Calculated properties

HSE06 ΔSCF on r²SCAN+rVV10 geometries predicts that a C atom (in C12H29N3Ta; bonded to 3 H and C; one of 7 alike) of the adsorbed product of the step O-H* + Ta(NtBu)(NEt2)3 → O-Ta(NtBu)(NEt2)2* + HNEt2 on hydroxylated monoclinic HfO2(-111) surface (2.3 terminal OH/nm², 2.3 bridging OH/nm²) (coverage 0.76 × 10¹⁴ cm⁻²) (remark: not checked against measurements; the product may have lower forms) has a core-level C 1s binding-energy shift (relative to C bonded to 3 H and C in gaseous Ta(NtBu)(NEt2)3, C-C 1.53 Å) of 0.23 eV. PBEsol ΔSCF on HSE06 geometries predicts that a C atom (bonded to 4 Si at 1.87 to 1.89 Å; 3.2 Å from the defect's centre; 3.7 Å into the 4H-SiC from the interface) at a C vacancy (charge 0; 5.6 Å into the 4H-SiC from the interface) in a stack of SiO2 film on (1-100)-oriented 4H-SiC (remark: atoms' shifts narrowly missed their lab check; one small model of the interface) has a C 1s core-level shift relative to the mean binding energy inside defect-free 4H-SiC of -0.11 eV, a C 1s core-level shift in the initial-state approximation, relative to the average for atoms inside the 4H-SiC in the absence of the defect of -0.04 eV and a C 1s binding energy shift due to final-state effects, relative to the average inside the 4H-SiC with the defect absent of -0.07 eV. r²SCAN ΔSCF on r²SCAN+rVV10 geometries gives a C atom (bonded to H, C and N, and to Ta of the surface; one of 2 alike) of intact adsorbed pyrrole on distorted cubic TaN(100) without adsorbates (coverage 0.65 × 10¹⁴ cm⁻²) (remark: not checked against measurements; the thin slab distorts; the surface is metastable, as it has a lower form; the slab is probably too thin, so it may be 0.4 eV off) a core-level C 1s binding-energy shift (relative to C bonded to H, N and C in gaseous pyrrole, after adding the adsorbate-free surface's work function) of -2.49 eV, an initial-state part of the C 1s shift (relative to C bonded to H, N and C in gaseous pyrrole, after adding the adsorbate-free surface's work function) of 0.06 eV and a final-state (screening) part of the C 1s shift (relative to C bonded to H, N and C in gaseous pyrrole, after adding the adsorbate-free surface's work function) of -2.55 eV. r²SCAN ΔSCF on r²SCAN+rVV10 geometries predicts that a C atom (bonded to 3 C) of intact adsorbed Pt(MeCp)Me3 on bare Ru(0001) (coverage 0.99 per nm²) (remark: not checked against measurements; partly dissociated, with a bond stretched by over 18%; at best metastable, as a reacted form is lower) has a core-level C 1s binding-energy shift (relative to C bonded to 3 C and Pt in gaseous Pt(MeCp)Me3, after adding the adsorbate-free surface's work function) of -1.40 eV, an initial-state part of the C 1s shift (relative to C bonded to 3 C and Pt in gaseous Pt(MeCp)Me3, after adding the adsorbate-free surface's work function) of 0.67 eV and a final-state (screening) part of the C 1s shift (relative to C bonded to 3 C and Pt in gaseous Pt(MeCp)Me3, after adding the adsorbate-free surface's work function) of -2.07 eV.